DFT results

Within DFT-r2SCAN, β-HgS ((001) plane strained biaxially by +1.5%) is found to have an energy difference ΔE with respect to the unstrained lattice of 1.269 meV/atom and a mean in-plane stress (negative in compression) of 0.546 GPa.